DFT results

According to HSE06 hybrid DFT, a (010)-oriented surface of orthorhombic Al6Co5Ru [Cmmm, orthorhombic] (12.1 Å thin film) has a work function of 4.68 eV.
According to TM, hexagonal BaO3Pd [P6_3mc, hexagonal] has a computed smallest direct gap of 2.008 eV.
According to PBEsol+SOC, a (0001)-oriented surface of trigonal In2Pd4Ti3 [P-3m1, trigonal] (8.5 Å thin film) has a density of states within about 0.2 eV of the Fermi level of 0.864 states/eV per atom.
According to DFT (PBEsol), the (11-20) surface of Sr3NBi [P63/mmc] (14.5 Å film) has a surface energy of 0.69 J/m2.